Simulation summary

According to r2SCAN+rVV10, a cubic Yb(110)/cubic CdTe(110) junction has a shortest nearest-neighbour distance across the interface of 3.00 Å and a potential step due to the interface dipole of -1.14 eV.
At the r2SCAN+rVV10 level, a fcc Cu(110)/half-Heusler ZrCoBi(110) junction (remark: this method failed a lab check: work of separation) shows a W_sep of 2.74 J/m^2.
At the r2SCAN+rVV10 level, the interface between CuZn(110) and Zr-terminated orthorhombic perovskite-type SrZrO₃(101) shows an interfacial distance of 2.23 Å.
According to r2SCAN+rVV10, a hexagonal AuSn(10-11)/cubic BeSe(110) junction (remark: this method failed a lab check: work of separation) has a W_sep of 0.418 J/m^2.
According to r2SCAN+rVV10 with HSE06 band edges, a vertical HfSe₃/GaS heterostructure of monolayers has a barrier height for electrons going from GaS to HfSe₃ of -1.11 eV.
According to r2SCAN, Pt₆Cu₅Ge (platinum copper germanide) (Cmmm, No. 65) has a ρ_calc of 15.85 g/cm^3, an E_hull (compound itself excluded from the hull) of -10 meV/atom, an atomization energy per atom of 5.04 eV/atom and a density of states at the Fermi energy of 0.36 per eV per atom.
At the r2SCAN+rVV10 level, a bcc Li(110)/rhombohedral Ti₂O₃(11-20) junction, coincidence cell 4 shows a W_sep of 1.48 J/m^2, a shortest nearest-neighbour distance across the interface of 1.81 Å and a Φ(Li) − Φ(Ti₂O₃) of -0.404 eV.
According to r2SCAN+rVV10 with HSE06 band edges, tetragonal InGaSb₂(100) [zincblende (110)] on a wurtz-stannite Cu₂MgSiS₄(010) substrate has a barrier height for holes going from InGaSb₂ to Cu₂MgSiS₄ of 1.52 eV and a barrier height for electrons going from Cu₂MgSiS₄ to InGaSb₂ of -1.47 eV.
According to r2SCAN+rVV10 with HSE06 band edges, ferroelectric orthorhombic ZrO₂(100) on a rock-salt KI(100) substrate has a barrier height for holes going from ZrO₂ to KI of -1.52 eV and a barrier height for electrons going from KI to ZrO₂ of -0.726 eV.
According to r2SCAN+rVV10, I4/mmm Ba2ZrO4(001) on P42/mnm TiO2(100) has a W_sep of 0.429 J/m^2, a shortest nearest-neighbour distance across the interface of 2.96 Å and a potential step due to the interface dipole of -1.45 eV.
At the r2SCAN+rVV10 with HSE06 band edges level, cubic PbSe(110) on an orthorhombic LaYO₃(001) substrate shows a barrier height for holes going from PbSe to LaYO₃ of 1.90 eV and a barrier height for electrons going from LaYO₃ to PbSe of -4.14 eV.
At the r2SCAN+rVV10 with HSE06 band edges level, a film of L10 MnPt(001) on orthorhombic SiS₂(010) (remark: this method failed a lab check: a barrier's change between two metals on one substrate) shows an n-SBH of 2.22 eV and a p-SBH of 1.66 eV.
According to r2SCAN+rVV10 with HSE06 band edges, cubic MgS(100) on a cubic InAs(110) substrate has a barrier height for holes going from MgS to InAs of -0.912 eV and a barrier height for electrons going from InAs to MgS of 2.63 eV.
At the r2SCAN+rVV10 with HSE06 band edges level, a vertical MoSSe/Mo₀.₇₅W₀.₂₅Se₂ heterostructure of monolayers shows a barrier height for electrons going from Mo₀.₇₅W₀.₂₅Se₂ to MoSSe of 0.0908 eV.
According to r2SCAN+rVV10 with HSE06 band edges, a film of fcc Al(111) on orthorhombic InI(010) (remark: this method failed a lab check: a barrier's change between two metals on one substrate) has an n-SBH of 0.607 eV and a p-SBH of 0.809 eV.
At the r2SCAN+rVV10 level, a tetragonal Pd₄S(100)/olivine-type BeAl₂O₄(101) junction (remark: this method failed a lab check: work of separation) shows a W_sep of 1.54 J/m^2.